First-principles data

We ran HSE06-D3(BJ)//r2SCAN+rVV10 with a ωB97M-V cluster correction on the reaction SiH2Cl2(g) → SiH2Cl* + Cl* (dissociative adsorption) at the two atoms of one dimer (bare Si and bare Si) on Si(001)-(2×1):H with one C atom immediately below the reaction site, which is itself not part of the H coverage (A = 2.36 nm² per surface cell) (remark: not checked against measurements) and found that its adsorption energy before reaction (negative if bound) is -0.60 eV and its energy change on going from the separated reactants to the product is -2.59 eV.
We ran DFT (LDA) on HfO<sub>2</sub>:Si (Pca2₁, Si on 6.25% of cation sites) ((001) film, in-plane biaxial strain -3%, a single quasi-random Hf<sub>30</sub>Si<sub>2</sub>O<sub>64</sub> configuration) (remark: not checked against measurements) and found that its average low-frequency dielectric constant at constant strain is 19.7, its ε<sub>⊥</sub> (static, normal to the film plane, fixed strain) is 21.6, its average ion-clamped dielectric constant ε<sub>∞</sub> is 5.12, its static dielectric constant along the long a axis at fixed strain is 17.5, its b-axis static k value at fixed strain is 20.0 and its ε<sub>c</sub> at fixed strain (static, polar axis) is 21.6.